DFT results

Formula, Symmetry, System, Method, Average Rh 3d5/2 core-electron binding energy (CEBE) in the core-hole approach [eV], Maximum Rh 3d5/2 BE difference between sites [eV]
Rh2Al3P, No. 115, element: Rh, "r2SCAN, with a core hole", 307.20, 0.00
BaRh, Cmcm, element: Rh, "r2SCAN, with a core hole", 306.37, 0.00
BaRh2B2, No. 139, element: Rh, "r2SCAN, with a core hole", 307.84, 0.00
NaRh2P2, No. 139, element: Rh, "r2SCAN, with a core hole", 308.09, 0.00